formula; symmetry; case; theory; remark; result; expt.
monoclinic PtGe₃O₈; C2/c; (100) face; r²SCAN; -; surface energy 1.58 J/m^2; -
hexagonal sodium tantalum sulfide (NaTaS₂); P6̄m2; He interstitial (Heᵢ); r²SCAN; -; "binding energy for single-He insertion -0.60 eV; V(host + one He atom) − V(host) 3.3 Å3; net spin moment change of the simulation cell after inserting one helium atom 0.00 Bohr magnetons"; -
KNbTe2; P63/mmc; (11-20) surface; r²SCAN; -; surface energy 0.35 J/m^2; -
hexagonal KSrZnSiC₆; P6̄m2; (0001) face; r²SCAN; on (0001), next to C and K; "energy barrier for dissociating gaseous H₂ on the surface (r²SCAN) 0.78 eV; r2SCAN saddle-point energy for H₂ dissociation 0.78 eV; r2SCAN dissociative adsorption energy of H₂ (adjacent fragments) 0.15 eV"; -
TlIn18Sb5S36; Pm; -; HSEsol; -; computed energy band gap 1.93 eV; -
orthorhombic barium magnesium oxide (BaMg₂O₃); Immm; -; HSE; -; "computed Eg (direct) 4.93 eV; computed SOC-corrected band gap 4.71 eV"; -
Y4Ir3; I-43d; (332) surface; r²SCAN; -; surface energy 1.34 J/m^2; -
NiAs-type MnAs; -; (101̄1) face; r²SCAN; -; surface energy 0.94 J/m^2; -
monoclinic Cs₂Ni(CN)₄; C2/m; -; r²SCAN; -; net spin moment 0.00 μB per atom; -
tetragonal intermetallic Mn₃FeCo₄; P4/mmm; -; r²SCAN; -; "G 117 GPa; E 295 GPa"; -
tetragonal scandium tantalum nitride (Sc₇Ta₂N₁₁); P4/mmm; -; r2SCAN+rVV10; -; compression modulus 227 GPa; -
rhombohedral scandium vanadium carbide (Sc₃V₆C₈); R3̄c; -; r²SCAN; the magnetic order is undecided; net spin moment 0.00 μB per atom; -
rhombohedral cobalt manganese tin fluoride (CoMnSnF₆); R3; (011̄5) face; r²SCAN; perhaps lowered by a distortion; surface energy 0.35 J/m^2; -
tetragonal BaLaPd₄GeSi₃; P4/nmm; (001) face, another cut of the same face; r²SCAN; -; surface energy 0.85 J/m^2; -
rhombohedral yttrium tungsten oxide (Y₆WO₁₂); R3̄; -; r2SCAN+rVV10; -; computed energy band gap 3.46 eV; -
α-Bi₂Sn₂O₇; Cc; (101) face; r²SCAN; may be polar; surface energy 1.16 J/m^2; -
MgOsB2; Pnma; -; r²SCAN; -; "G 103 GPa; E 266 GPa"; -
orthorhombic intermetallic TaPt; Pmma; (100) face; GGA-PBEsol; -; WF 4.96 eV; -
Mo2OsB2; P4/mbm; -; r²SCAN; -; "G 141 GPa; E 372 GPa"; -
Ca3Ta4O12F2; R-3m; -; HSE; -; net spin moment 0.00 μB per atom; -
monoclinic Ho₂MgGeO₆; P2₁/c; -; HSE; 4f levels left out; computed energy band gap 6.71 eV; -
rhombohedral intermetallic Pd₁₂Cu₆Al; R3̄; -; r²SCAN; -; "density 10.64 g cm⁻³; energy relative to competing phases 33 meV atom⁻¹; E_coh per atom 4.20 eV/atom; electronic density of states at the Fermi level N(EF) 0.63 per eV per atom"; -
monoclinic Be₂GeSiN₄; Pc; (110) face; r²SCAN; may be polar; surface energy 2.28 J/m^2; -
tetragonal lithium magnesium hafnium oxide (Li₂MgHfO₄); I4̄m2; -; r²SCAN; -; E_f -2.98 eV/atom; -
Li2Sr3B26; Cmmm; compare: mixture; RPBE against the same mixture relaxed again; -; ΔE_RPBE vs. competing-phase mixture 41 meV atom⁻¹; -
hcp Co; P63/mmc; -; r²SCAN; -; E_f 0.03 eV/atom; Co (face-centered cubic, Fm-3m): formation enthalpy = 0.00477 eV/atom (298 K, relative to hexagonal Co)
tetragonal Ba₄La₂Cu₅TaO₁₄; P4/mbm; -; GGA-PBEsol; the magnetic order is undecided; "largest atom-resolved magnetic moment 0.06 Bohr magnetons; net magnetization 0.00 T; absolute spin polarisation at the Fermi level 25 %; energy advantage of parallel spin alignment over the best alternative arrangement 1 meV per magnetic atom"; -
tetragonal GeS₂; P4₂/nmc; -; r²SCAN; -; E_f -0.36 eV/atom; GeS2 (phase not stated): formation enthalpy = -125.4 kJ/mol, or -0.4332 eV/atom (298 K)
triclinic La₄Mo₆O₂₃Te; P1; -; r2SCANh; -; volume per atom 15.7 Å3/atom; -
cubic intermetallic ThCu₂In; Fm3̄m; -; r²SCAN; -; compression modulus 103 GPa; -
tetragonal calcium copper magnesium nitride (Ca₃Cu₄MgN₄); P4̄m2; -; r²SCAN; -; volume per atom 14.3 Å3/atom; -
MgSe; Cmcm; -; HSE; -; computed Eg (direct) 2.56 eV; MgSe (zinc blende, F-43m): band gap = 4.05 eV (300 K)